First-principles data

According to PBE, ScGaN2 in Pmmn has a mean atomic volume of 10.7 Å³/atom.
According to HSE06@PBE, the (11-20) surface of w-BN in P63mc (7.7 Å film) has a conduction band minimum below the vacuum level of 2.07 eV. When BN (cubic, F-43m) is measured, the electron affinity is -0.3 eV.
At the PBE level, B2 LaMg shows an average DOS within approximately ±0.4 eV of the Fermi level of 1.053 states/eV per atom, an isotropic shear modulus μ (Hill approximation) of 21.08 GPa, a Young's modulus (Voigt–Reuss–Hill average) of 52.43 GPa, an elastic stiffness constant C11 of 46.43 GPa, an elastic stiffness constant C12 of 27.91 GPa and an elastic stiffness constant C44 of 36.21 GPa.
According to PBE0, Cl incorporated on the S sublattice (site 2 of 4) in ZrPtS4 in P3m1 (doped with 6.25% chlorine) has a calculated largest gap near EF of 0.831 eV and a calculated energy gap between occupied and unoccupied states of 0.000 eV.
At the LDA level, a two-dimensional (2D) nanosheet of MoSTe in R3m (number of layers: 2) shows a cleaving energy of 0.40 J/m².
At the LDA level, a sheet of Ni2Cl3Br in C2/m (1 layer) shows a cleaving energy of 0.16 J/m².
At the r2SCAN level, Al incorporated on the Si sublattice (next to 2 Ge and 2 Si) in SiGe in I-4m2 (sublattice concentration 1/15) shows a ΔE_sub of 0.61 eV.
At the HSE03 level, a neutral In-site vacancy in luzonite-type In3GaAs4 in P-43m (periodic cell with 32 atoms) shows a largest on-site spin moment of 0.218 μ_B.
According to PBEsol, P substituting for Sn (next to 1 Si and 3 Sn) in Sn2Si3 in C2/m (1 in 12) has an average DOS within approximately ±0.4 eV of the Fermi level of 0.166 states/eV per atom.
According to PBE, a two-dimensional (2D) nanosheet of HfZrSeS2O3 has an average nearest-neighbor distance of 2.022 angstrom, a thickness between the outermost atoms of 6.222 angstrom, a cell parameter a of 3.432 angstrom, a b lattice parameter of 5.061 angstrom, a mean nearest-neighbour distance of S of 2.167 angstrom and a mean nearest-neighbour distance of O of 1.902 angstrom.
At the PBEsol level, Mo2Si3C5 in Imm2 shows an E_f of 0.32 eV atom⁻¹.
According to PBE+D3(BJ), Ca8SCl15 in Cm (close pair) (remark: doubtful: the reference from which the result counts may be unsound) has a pair interaction energy E_int (negative values indicate attraction) of -2.767 eV.
At the LDA level, a two-dimensional (2D) nanosheet of tetragonal copper(I) iodide (number of layers: 2) shows a calculated minimum direct band gap of 2.194 eV. Experiment gives bulk CuI (F-43m) a band gap of 3.0 eV.
At the PBE level, a neutral As-site vacancy in ThCr2Si2-type BaPd2As2 (periodic cell with 25 atoms) shows an average DOS within approximately ±0.4 eV of the Fermi level of 0.482 states/eV per atom.
At the PBE+D3 level, a two-dimensional (2D) nanosheet of 4H-tin disulfide (number of layers: 2) shows a VBM depth below vacuum of 6.72 eV. In experiments on SnS2 (P-3m1), the ionisation energy is 6.44 eV (single crystal, 300 K, slight surface contamination, possible band bending, XPS).
At the AM05 level, AuIn4(100) surface in C2/m (film 12.1 angstroms in thickness) (remark: doubtful: it includes the strain energy of another functional's geometry) shows a surface energy of 0.52 J/m².
At the PBEsol level, Al substituting for Si (site 1 of 2) in GeSi5N8 in I-4 (1 in 10) shows a cell parameter a of 6.538 angstrom, a c-axis lattice parameter of 6.571 angstrom, an average bond length at the dopant site (4 nearest neighbors) of 1.859 angstrom and a ΔV/V (per-atom volumes) of 1.525 %.
At the PBEsol level, a neutral Zr-site vacancy (site 1 of 2) in HfZr3O8 in Amm2 (periodic cell with 24 atoms) (remark: doubtful) shows a calculated largest gap near EF of 3.578 eV.
According to PBEsol, ScCu3In2O6 in C2/m has a conduction-band effective mass of 0.63 mₑ.
According to PBEsol, a (110)-oriented slab of Au5Ag (thickness ≈ 8 Å, indexed as {210} in the underlying cubic cell) has a cell parameter a of 4.987 angstrom, a b lattice parameter of 7.615 angstrom, an average nearest-neighbor distance of 2.764 angstrom and a thickness between the outermost atoms of 6.934 angstrom.
At the PBEsol level, La substituting for Sr in a sheet of Sr2CuO2I2 (12.5% La) (remark: doubtful) shows a vacuum work function of 5.33 eV.
At the PBEsol level, a neutral Te-site vacancy (next to 3 Sb) in GST124 (GeSb2Te4) in R3m (relative to the pure elements, supercell of 28 atoms) (remark: doubtful: it includes the strain energy of another functional's geometry) shows a ΔEf of 1.59 eV.
According to MS2, a (010)-oriented slab of TiGeSi (slab thickness of about 8 Å, surface indexed in the ordered cell) has a vacuum work function of 4.50 eV.
According to LDA, As incorporated on the S sublattice (next to 2 Hf and 1 Zr) in a sheet of HfZrS2Te2 (sublattice concentration 1/12) (remark: doubtful: the k-mesh, or the interpolation on it, may be too coarse) has a vacuum work function of 5.40 eV.